DFT results

crystal	symmetry	system	theory	remark	result
ZrTiN2	P-6m2	(11-20) surface, 9.1 Å film	vdW-DF-cx	-	work function 3.1 eV
LiAl3	-	(111)-oriented film, approximately 12 Å thick, with In on the outermost Al sites	PBE+D3	-	density of states within about 0.2 eV of the Fermi level 0.384 states/eV per atom
W2MoSi6	-	(100)-oriented film, approximately 12 Å in thickness, {112}-oriented in the parent tetragonal frame, arsenic in place of the outermost silicon	RPBE	-	density of states within about 0.2 eV of the Fermi level 0.415 states/eV per atom
ordered NaZn0.5Hg0.5H3	Fm-3m, no. 225	-	PET-MAD-S 1.6 (machine-learned potential)	-	volume 11 Å³ per atom
ordered In0.5Ga0.5Se	P3m1, no. 156	2D form, number of layers: 2	r2SCAN+D3(BJ)	-	ionization energy 6.0 eV
La2AuAgAl6	P4mm, no. 99	-	DFT-PBEsol	-	lattice constant a 4.344 Å; lattice constant c 10.88 Å; density 6.025 g/cm³; mean distance to the nearest neighbour 2.668 Å; mean distance from Ag to its 5 nearest neighbours 2.555 Å
Fe2Co2Ni	Imm2, no. 44	-	EAM (force field)	-	elastic Debye temperature 349.4 K
cesium dihydrogen phosphate	P21, no. 4	point defect Sn(P), 25% Sn substitution	DFT-PBEsol	-	net spin moment of the cell 1 μB; largest spin moment on one atom 0.140 μB
Mg2OsH6	Fm-3m, no. 225	-	HSE06@PBE	-	calculated band gap 4.6 eV
silver gallium telluride	I-42d, no. 122	point defect Pb(Ga), 1 out of 8	DFT-PBE	doubtful	net spin moment of the cell 0.492 μB; largest spin moment on one atom 0.100 μB
La4Ti5Te3O24	P1	neutral Ti vacancy (site 1 of 5), 36-atom cell	DFT-PBE	-	net spin moment of the cell 2 μB; largest spin moment on one atom 0.622 μB
ZnIn2(101) slab	I4/mcm, no. 140	8.6 Å thin film	DFT-PBE	-	calculated band gap 0.0 eV
Ga2AsBi(11-20) slab	P3m1, no. 156	6.5 Å thin film	DFT (LDA)	-	surface energy 0.5 J/m²
YCu	Pm-3m	(110) surface, 14.7 Å film	DFT-PBEsol	doubtful: it includes the strain energy of another functional's geometry	surface energy 1.2 J/m²
ordered PbS0.5Se0.25Te0.25	P-1, no. 2	neutral point defect V(Se), relative to the pure elements, supercell of 32 atoms	DFT-PBEsol	doubtful	formation energy 2.1 eV
Al3PAs2(11-20) slab	P3m1, no. 156	9.9 Å thin film	DFT-PBEsol	-	mean distance to the nearest neighbour 2.395 Å; distance between the film's outermost nuclei 8.512 Å; shortest distance between two atoms 2.322 Å
ilmenite-type MgSnO3	R-3	(0001) surface, 18.8 Å film	revTPSS	-	electron affinity 3.1 eV
CoNiGeSi3	-	(11-20)-oriented film, thickness: approx. 8 Å	DFT-PBE	-	density of states within about 0.2 eV of the Fermi level 0.438 states/eV per atom
Na3OCl	Pm-3m, no. 221	neutral point defect V(O), relative to the pure elements, supercell of 35 atoms	DFT-r2SCAN	doubtful: it includes the strain energy of another functional's geometry	formation energy 5.7 eV
C54 titanium digermanide(010) slab	-	6.5 Å thin film	PBE+rVV10L	-	work function 4.6 eV
Ta2NbN3	P-62m, no. 189	point defect Bi(Nb), 1 out of 6	DFT-r2SCAN	-	density of states within about 0.4 eV of the Fermi level 0.137 states/eV per atom
C15 ZrV2	-	point defect Ta(V), 25% Ta substitution	DFT-PBE	-	lattice constant a 7.496 Å; mean distance from the doped site to its 6 nearest neighbours 2.685 Å; change in volume per atom 5.842 %
ordered Mg0.5Cd0.5Se	I-42d, no. 122	point defect Sb(Se), 1 out of 16	DFT-PBEsol	doubtful	net spin moment of the cell 1.001 μB; largest spin moment on one atom 0.250 μB
ordered In0.4Ga0.6P0.4As0.6	Cm, no. 8	-	PBEsol0	-	calculated widest gap near the Fermi level 2.159 eV; calculated gap between filled and empty levels 2.159 eV